Computed values

MnIn2SnO6 (R-3)
functional: HSE
calculated E_gap: 1.79 eV

Ni₃InSn₂ (P6/mmm)
functional: r²SCAN
mean atomic volume: 17.0 Å³/atom